DFT results

Q: What does optB88-vdW//rev-vdW-DF2 give for the step Rh(acac)(CO)₂* → Rh(acac)(CO)* + CO* on an Rh(211) slab carrying 7.9 preadsorbed NH per nm² (1.78 nm² cell, acac: acetylacetonate) (remark: the same calculation in rev-vdW-DF2 missed its lab check on clean surfaces' barriers; the barrier may be too high, as the path starts above the reactants' lowest state; the layer rearranges into a higher form than its reference, and a lower one may exist; it binds differently on the clean surface)?
A: The energy of the transition state less that on the clean surface, both relative to the gas is 2.37 eV.

Q: What does optB88-vdW//rev-vdW-DF2 give for the reaction HCHO* → HCO* + H* on Ru(0001) precovered with 1.9 (EtCp) per nm² (1.59 nm² cell) (remark: the same calculation in rev-vdW-DF2 missed its lab check on clean surfaces' barriers; the clean surface's cell may differ in width)?
A: The energy of the transition state less that on the clean surface, both relative to the gas is -0.07 eV.

Q: What does RPBE//rev-vdW-DF2 give for CH₃CHCH₂* → CH₂CHCH₂* + H* on Ir(211) precovered with 7.3 CO/nm² (1.09 nm² surface supercell) (remark: the layer has a lower arrangement that the search missed; the barrier may be too high, as the path starts above the reactants' lowest state; the layer rearranges into a higher form than its reference, and a lower one may exist)?
A: The energy of the transition state less that on the clean surface, both relative to the gas is 1.37 eV.

Task: estimate the RPBE//rev-vdW-DF2 result for the reaction MoHCp(CO)3* → MoH(cyclo[CCHCHCHCH])(CO)3* + H* on Mo(110) precovered with 1.7 (Cp) per nm² (1.75 nm² surface supercell) (remark: the barrier may be too high, as the path starts above the reactants' lowest state; the clean surface's value is doubtful; it binds differently on the clean surface).
Answer: energy of the transition state less that on the clean surface, both relative to the gas 0.12 eV